Computed values

crystal	symmetry	method	result	observed
MgNiO(SO4)	C2/c, No. 15	r2SCAN+U	crystal density 3.68 g/cm3	-
Cs3TlSn4	Cmcm, No. 63	DFT (PBE)	crystal density 4.42 g/cm3; formation energy ΔE_cp relative to the most competing phases 12 meV atom⁻¹; cohesion energy 2.35 eV atom⁻¹	-
lithium orthoniobate (Li3NbO4)	P2/c, No. 13	DFT (r2SCAN)	crystal density 3.97 g/cm3; formation energy ΔE_cp relative to the most competing phases 6 meV atom⁻¹; cohesion energy 5.44 eV atom⁻¹	-
K2CuIO6	R3, No. 146	DFT (r2SCAN)	crystal density 4.19 g/cm3; formation energy ΔE_cp relative to the most competing phases 25 meV atom⁻¹; cohesion energy 3.34 eV atom⁻¹	-
RbLaS2	R-3m, No. 166	DFT (PBE)	crystal density 3.85 g/cm3; formation energy ΔE_cp relative to the most competing phases -147 meV atom⁻¹; cohesion energy 4.69 eV atom⁻¹	-
CrNiP8	P-31c, No. 163	DFT (PBE)	crystal density 4.21 g/cm3; formation energy ΔE_cp relative to the most competing phases 42 meV atom⁻¹; cohesion energy 3.92 eV atom⁻¹; density of states at the Fermi level 0.35 per eV per atom	-
CuCr2Te3I	Ima2, No. 46	DFT (r2SCAN)	crystal density 6.14 g/cm3; formation energy ΔE_cp relative to the most competing phases 28 meV atom⁻¹; cohesion energy 3.11 eV atom⁻¹; density of states at the Fermi level 0.05 per eV per atom	-
RbCoO2	C2/c, No. 15	r2SCAN+U	crystal density 4.20 g/cm3	RbCoO2 (orthorhombic, Pbca): density 4.46 g/cm³ (powder, directly measured, not X-ray density)